DFT results

Within r2SCAN shifted to the HSE06 gap, Cu2HgSiSe2S2 (space group Fmm2) is found to have an a-axis refractive index at 589 nm of 3.06, a refractive index for 589 nm light polarised parallel to the b-axis of 3.29 and a refractive index for 589 nm light polarised parallel to the c-axis of 3.03. Sc5Ni2Si (space group #140) was studied in r2SCAN meta-GGA, where its NN Ni–Ni separation equals 2.53 Å, its shortest Sc–Ni distance equals 2.68 Å and its shortest Sc–Si distance equals 2.92 Å. Within r2SCAN meta-GGA, AgPd(IO3)3 (space group #2) is found to have a rate of change of the band gap with pressure of -16.7 meV/GPa, a computed band gap volume deformation potential of 0.42 eV, a computed dE_g^dir/d ln V of 0.07 eV and a B of 25.1 GPa. Mn4SiO7 (space group #173) was studied in r2SCAN+U, where its bulk modulus B equals 129 GPa. HfPd7Ge2 (space group I4/mmm) was studied in r2SCAN meta-GGA, where its V_zz(Hf) equals -3.16 ×10²¹ V/m², its η_Q(Hf) equals 0.00, its absolute value of the nuclear quadrupole coupling constant of hafnium equals 257 MHz, its position of the highest-frequency peak in the hafnium NQR spectrum equals 55.1 MHz, its V_zz(Ge) equals -0.66 ×10²¹ V/m² and its η_Q(Ge) equals 0.00. Y4O4Te3 (space group Amm2) was studied in r2SCAN meta-GGA, where its density equals 5.96 g/cm³. Within r2SCAN meta-GGA, double perovskite NaSm2IrO6 is found to have a B/G of 2.25, a longitudinal elastic wave velocity (v_l) of 5.06 km/s, a transverse elastic wave velocity v_t of 2.68 km/s, an average speed of sound of 2.99 km/s, a T_D of 383 K and a minimum lattice thermal conductivity of 1.1 W m⁻¹ K⁻¹. Within r2SCAN meta-GGA, Ta4W5 (space group #164) is found to have a product of resistivity and electron mean free path along the least favourable axis of 9.48 ×10⁻¹⁶ Ω m².